Calculations on a free-standing (110) slab of polar orthorhombic (Pca21) HfO2 with 8 cation layers (polar axis along [001], (1×2) surface cell, no adsorbates) with r²SCAN+rVV10 (remark: not checked against measurements; the k-mesh can miss a band edge) yield a VBM depth below the mean vacuum level of the two faces of 5.85 eV, a χ (mean of both faces) of 1.61 eV and a calculated bandgap energy (counting any surface states) of 4.2 eV.
Calculations on a free-standing (100) film of 6 cation layers cut from monoclinic (P21/c) ZrO2 (2×1 cell, bare) with HSE06 on r²SCAN+rVV10 geometries (remark: not checked against measurements; the k-mesh can miss a band edge) yield a VBM depth below the mean vacuum level of the two faces of 8.25 eV, a χ (mean of both faces) of 3.26 eV and a calculated bandgap energy (counting any surface states) of 5.0 eV.